First-principles data

Crystal, Space group, Method, Remark, Result
Zn3Co, #139, r2SCAN, -, maximum atomic magnetic moment μ_max 1.29 μ_B; magnetic polarization J 0.24 T; abs((N_↑ − N_↓)/(N_↑ + N_↓)) at E_F 52 %; energy change from FM to the most stable non-FM ordering 10.7 meV per magnetic atom
ULi3F6, #12, r2SCAN+U, the magnetic order is undecided, maximum atomic magnetic moment μ_max 2.55 μ_B; magnetic polarization J 0.33 T; energy change from FM to the most stable non-FM ordering 0.0 meV per magnetic atom
CuDyO3, #62, r2SCAN+U, 4f moments left out, maximum atomic magnetic moment μ_max 0.85 μ_B; magnetic polarization J 0.00 T
PdNiO3, #148, r2SCAN+U, -, maximum atomic magnetic moment μ_max 1.65 μ_B; magnetic polarization J 0.00 T; energy change from FM to the most stable non-FM ordering -5 meV per magnetic atom
CuSc2Sb, #139, r2SCAN, the magnetic order is undecided, maximum atomic magnetic moment μ_max 0.33 μ_B; magnetic polarization J 0.00 T; abs((N_↑ − N_↓)/(N_↑ + N_↓)) at E_F 0.00 %; energy change from FM to the most stable non-FM ordering -1 meV per magnetic atom
V3HfO8, #7, r2SCAN+U, -, maximum atomic magnetic moment μ_max 0.84 μ_B; magnetic polarization J 0.29 T; energy change from FM to the most stable non-FM ordering 1 meV per magnetic atom
Ti2Te, #129, r2SCAN+rVV10, -, maximum atomic magnetic moment μ_max 0.35 μ_B; magnetic polarization J 0.00 T; abs((N_↑ − N_↓)/(N_↑ + N_↓)) at E_F 0.00 %
IrRhCo4, #123, r2SCAN, -, maximum atomic magnetic moment μ_max 2.19 μ_B; magnetic polarization J 1.61 T; abs((N_↑ − N_↓)/(N_↑ + N_↓)) at E_F 67 %; energy change from FM to the most stable non-FM ordering 115.5 meV per magnetic atom
AlCrVB2, #63, r2SCAN, -, maximum atomic magnetic moment μ_max 1.43 μ_B; magnetic polarization J 0.00 T; abs((N_↑ − N_↓)/(N_↑ + N_↓)) at E_F 0.00 %; energy change from FM to the most stable non-FM ordering -27 meV per magnetic atom
Ni4MgDy, #216, r2SCAN, 4f moments left out; the magnetic order is undecided, maximum atomic magnetic moment μ_max 0.08 μ_B; magnetic polarization J 0.03 T; abs((N_↑ − N_↓)/(N_↑ + N_↓)) at E_F 10 %; energy change from FM to the most stable non-FM ordering 0.0 meV per magnetic atom
Ir2Ni, #62, r2SCAN, -, maximum atomic magnetic moment μ_max 0.63 μ_B; magnetic polarization J 0.33 T; abs((N_↑ − N_↓)/(N_↑ + N_↓)) at E_F 2 %; energy change from FM to the most stable non-FM ordering 16 meV per magnetic atom
PtFeAgO4, #10, r2SCAN+U, -, maximum atomic magnetic moment μ_max 4.00 μ_B; magnetic polarization J 0.00 T; energy change from FM to the most stable non-FM ordering -8 meV per magnetic atom